When F-substituted InGaZnO4 (R3m, 6.25% of the O sublattice, 3.1×10²¹ cm⁻³) (crystal with Ga and Zn in separate layers, periodic array of neutral dopants, site beside 1 Ga and 3 Zn, at the undoped r2SCAN lattice, site symmetry 3m, no spin-orbit coupling) is calculated with TASK on r2SCAN geometries (remark: not checked against measurements; another form is close in energy, and other methods may prefer it), the dopant scattering potential for electrons (rms matrix element times cell volume, between states 1.12 Å⁻¹ apart and 2.69 eV from the band edge) is 33 eV Å³.
When the 3C polytype of SiC (F-43m) with bismuth substituting for 6.25% of the carbon at a dopant density of 3.0×10²¹ cm⁻³ (neutral dopants in a periodic supercell, undoped r2SCAN lattice parameters, without SOC) is calculated with TASK on r2SCAN geometries (remark: not checked against measurements), the dopant scattering potential for electrons (rms matrix element times cell volume, between states 1.44 Å⁻¹ apart and 0.00 eV from the band edge) is 190 eV Å³.
We ran TASK on r2SCAN geometries on the F-43m InAs host with tin incorporated at 3.7% of the indium lattice positions (6.6×10²⁰ cm⁻³) (periodic impurity array (q = 0), undoped r2SCAN+rVV10 latt. params., w/o SOC) (remark: not checked against measurements) and found that its dopant scattering potential for electrons (rms matrix element times cell volume, between states 0.60 Å⁻¹ apart and 1.21 eV from the band edge) is 220 eV Å³.
We ran r²SCAN on SiGe (F-43m) with P on 0.926% of the Ge sites (2.2×10²⁰ cm⁻³) (ordered alloy, periodic array of neutral dopants, at the undoped r2SCAN lattice, no spin-orbit coupling) (remark: not checked against measurements) and found that its dopant scattering potential for electrons (rms matrix element times cell volume, between states 0.38 Å⁻¹ apart and 0.00 eV from the band edge) is 54 eV Å³.
When InAs (F-43m) with Ge on 6.25% of the In sites (1.1×10²¹ cm⁻³) (periodic array of neutral dopants, at the undoped r2SCAN+rVV10 lattice, no spin-orbit coupling) is calculated with HSE06 on r2SCAN geometries (remark: not checked against measurements), the dopant scattering potential for electrons (rms matrix element times cell volume, between states 1.03 Å⁻¹ apart and 1.19 eV from the band edge) is 130 eV Å³.
When In2O3 (Ia-3) with Hf on 3.12% of the In sites (9.5×10²⁰ cm⁻³) (periodic array of neutral dopants, site beside 6 O, at the undoped r2SCAN lattice, site symmetry 2, no spin-orbit coupling) is calculated with HSE06 on r2SCAN geometries (remark: not checked against measurements; another form is close in energy, and other methods may prefer it), the dopant scattering potential for electrons (rms matrix element times cell volume, between states 0.62 Å⁻¹ apart and 1.21 eV from the band edge) is 35 eV Å³.
When As-doped Ge (Fd-3m, 6.8×10²⁰ cm⁻³, 1.56 at.% substitutional As) (periodic neutral impurities, r2SCAN lattice of the undoped host, spin-orbit coupling neglected, conduction band minimum taken at the L point) is calculated with TASK on r2SCAN geometries (remark: not checked against measurements), the dopant scattering potential for electrons (rms matrix element times cell volume, between states 0.96 Å⁻¹ apart and 0.02 eV from the band edge) is 100 eV Å³.
We ran r²SCAN on P63mc 4H-SiC with 1.56% substitution of Si by Ge (7.6×10²⁰ cm⁻³) (ordered array of neutral impurities on hexagonal (h) sites, 4 nearest-neighbor C, pure host's r2SCAN lattice, local symmetry 3m, spin-orbit coupling neglected) (remark: not checked against measurements; another form is close in energy, and other methods may prefer it) and found that its dopant scattering potential for electrons (rms matrix element times cell volume, between states 1.18 Å⁻¹ apart and 0.00 eV from the band edge) is 5 eV Å³.
When the 3C polytype of SiC (F-43m) with arsenic substituting for 6.25% of the carbon at a dopant density of 3.0×10²¹ cm⁻³ (neutral dopants in a periodic supercell, undoped r2SCAN lattice parameters, without SOC) is calculated with LAK on r2SCAN geometries (remark: not checked against measurements), the dopant scattering potential for electrons (rms matrix element times cell volume, between states 1.44 Å⁻¹ apart and 0.00 eV from the band edge) is 110 eV Å³.
When Sn-doped Si (Fd-3m, 2.3×10²⁰ cm⁻³, 0.463 at.% substitutional Sn) (neutral dopants in a periodic supercell, undoped r2SCAN lattice parameters, without SOC) is calculated with TASK on r2SCAN geometries (remark: not checked against measurements), the dopant scattering potential for electrons (rms matrix element times cell volume, between states 0.39 Å⁻¹ apart and 0.00 eV from the band edge) is 12 eV Å³.
We ran LAK on r2SCAN geometries on W-substituted InGaZnO4 (R3m, 11.1% of the In sublattice, 1.4×10²¹ cm⁻³) (layered Ga/Zn ordering, periodically repeated neutral impurities of Cs symmetry, r2SCAN lattice of the pure host crystal, spin-orbit coupling not included) (remark: not checked against measurements; dopant states pin the Fermi level, so the carrier count is an estimate) and found that its dopant scattering potential for electrons (rms matrix element times cell volume, between states 0.73 Å⁻¹ apart and 1.51 eV from the band edge) is 43 eV Å³.
We ran TASK on r2SCAN geometries on ZnO (P63mc) at a doping level of 2.6×10²¹ cm⁻³ (6.25% substitution of Zn by Ga) (neutral dopants in a periodic supercell, undoped r2SCAN lattice parameters, without SOC) (remark: not checked against measurements) and found that its dopant scattering potential for electrons (rms matrix element times cell volume, between states 0.60 Å⁻¹ apart and 1.05 eV from the band edge) is 52 eV Å³.
We ran TASK on r2SCAN geometries on crystalline Si3Ge (P-4m2) with 7.5×10²⁰ cm⁻³ of Sb impurities at 6.25% Ge-site occupancy (periodically doped ordered alloy, neutral impurities, r2SCAN cell parameters from before doping, excluding SOC) (remark: not checked against measurements) and found that its dopant scattering potential for electrons (rms matrix element times cell volume, between states 0.57 Å⁻¹ apart and 0.21 eV from the band edge) is 12 eV Å³.
When Ge (Fd-3m) with P on 0.781% of the Ge sites (3.4×10²⁰ cm⁻³) (periodic array of neutral dopants, at the undoped r2SCAN lattice, no spin-orbit coupling, conduction band edge taken at L) is calculated with r²SCAN (remark: not checked against measurements), the dopant scattering potential for electrons (rms matrix element times cell volume, between states 0.96 Å⁻¹ apart and 0.02 eV from the band edge) is 150 eV Å³.
We ran TASK on r2SCAN geometries on InGaZnO4 (R3m) with Ti on 6.25% of the Ga sites (7.7×10²⁰ cm⁻³) (crystal with Ga and Zn in separate layers, periodic array of neutral dopants, at the undoped r2SCAN lattice, no spin-orbit coupling) (remark: not checked against measurements; dopant states pin the Fermi level, so the carrier count is an estimate) and found that its dopant scattering potential for electrons (rms matrix element times cell volume, between states 0.60 Å⁻¹ apart and 1.09 eV from the band edge) is 100 eV Å³.
We ran r²SCAN on SnO2 (P42/mnm) with Mo on 2.08% of the Sn sites (5.7×10²⁰ cm⁻³) (periodic array of neutral dopants, at the undoped r2SCAN lattice, no spin-orbit coupling) (remark: not checked against measurements; dopant states pin the Fermi level, so the carrier count is an estimate) and found that its dopant scattering potential for electrons (rms matrix element times cell volume, between states 0.57 Å⁻¹ apart and 1.07 eV from the band edge) is 76 eV Å³.